Crystal; Symmetry; Theory; Volume-normalized absorption cross section of a small nanosphere in water (400–700 nm) [μm²/μm³]; Volume-normalized absorption cross section of a small nanosphere in water (700–1350 nm) [μm²/μm³]
Sr2NiSbN; P4/mmm; r2SCAN; 21; 3.1
PaTcH5; Immm, orthorhombic; r2SCAN; 12; 4.2
Ca3Ag4Al2; C2/m, monoclinic; r2SCAN; 28; 5.0
Y2CuAgGa2; P3m1, trigonal; r2SCAN; 24; 5.9
La3RhAg2In3; P-62m, hexagonal; r2SCAN; 18; 6.2
CaNi2Al2; P4/nmm, tetragonal; r2SCAN; 24; 4.8
LiPdCd2; Fm-3m; r2SCAN; 35; 1.4
BaCu2GaSn; P4/nmm; r2SCAN; 23; 4.7